First-principles data

Compound	System	Theory	Remark	Adsorbate binding energy Eb (more negative = stronger binding) [eV]
RuCpEt(CO)2 adsorbed on amorphous SiO2 with 4.1 OH per nm²	coverage 0.69 per nm², intact	RPBE-D3//r2SCAN+rVV10	the same calculation in r2SCAN+rVV10 missed its lab check; one small patch, and a learned potential made the glass; the surface is metastable, as it has a lower form	-0.87
SiHMe3 adsorbed on Si(100)-(2×1), with one OH and one H on each dimer, and every OH on the same side of the row	intact molecule, surface coverage 0.85 nm^-2	HSE06-D3//r2SCAN+rVV10	not checked against measurements	-0.44